Computed values

When CH3 on Br-precovered Mo(321) (6.3 Br/nm²) (supercell area of 1.11 nm²) is calculated with RPBE//rev-vdW-DF2 (remark: the same calculation in rev-vdW-DF2 missed its lab check on clean surfaces), the energy of adsorption (negative = exothermic) is -1.45 eV and the change in adsorption energy relative to the clean surface (positive = weaker binding) is 0.89 eV.
When H2 on Ru(10-15) with 1.8 dmpd nm⁻² preadsorbed (1.69 nm² cell, dmpd: 2,4-dimethylpentadienyl) is calculated with rev-vdW-DF2 (remark: this method missed its lab check on clean surfaces; an adsorbed state may be short-lived; it may split as it lands), the energy of adsorption (negative = exothermic) is -0.55 eV.
When Cl2 adsorbed on aminated monoclinic HfO2(001), with 3.8 bridging NH2 and 3.8 bridging OH per nm² (coverage 0.95 per nm², intact) is calculated with ωB97M-V//r²SCAN+rVV10 (remark: not checked against measurements; the surface is metastable, as it has a lower form; at best metastable, as a reacted form is lower in r2SCAN+rVV10; a bond of the surface opens), the adsorption energy, defined as E(adsorbate/surface) − E(surface) − E(free adsorbate) is -0.09 eV.
We ran r²SCAN+rVV10//rev-vdW-DF2 on RhCl(PF3)2 on Si-precovered Rh(211) (4.5 Si/nm²) (supercell area of 1.78 nm²) (remark: the same calculation in rev-vdW-DF2 missed its lab check on clean surfaces; a bond is so stretched that an adsorbate may be little more than its pieces; it may split as it lands; the slab's lower magnetic state isn't used) and found that its energy of adsorption (negative = exothermic) is -4.70 eV.